Crystal; Functional; Work of separation [J/m²]; Shortest distance across [Å]; Interface dipole [eV]
Sr3P4(110) (Fdd2) on a BaCu2O2(001) (I4_1/amd) substrate; r²SCAN+rVV10; 1.29; 2.14; 0.743